DFT results

rev-vdW-DF2 gives an ordered monolayer of the alkyne C10H18 (R-C≡CH → RCC* + ½ H2, R = octyl) on bare Cu(111) substrate (surface density 4.55 molecules per nm², 1 in each cell) a number of gauche bonds in the tails of 0 per cell, a mean number of bonds to the surface of 3 per molecule and a mean bond length from the molecule's C to the surface's Cu of 2.05 Å.